At the DFT (PBEsol) level, a neutral B vacancy in BGe₂Ru₂Sr [P4/mmm, tetragonal] (24-atom cell, from the pure elements) shows a ΔEf of -0.56 eV.
At the DFT (PBEsol) level, the (010) surface of HfPdSi [P21/m] (5.8 Å film) shows an electronic DOS in a window of about ±0.2 eV centered on the Fermi energy of 0.584 states/eV per atom.
At the DFT (PBEsol) level, the (110) facet of AlIrMn₂ [F-43m, cubic] (8.3 Å film) (remark: doubtful) shows a theoretical energy gap of 0.00 eV.
At the DFT (PBEsol) level, NiPt₃RhW [Cmcm, orthorhombic] shows a lowest optical phonon frequency at Γ (imaginary shown as negative) of 59.79 cm⁻¹.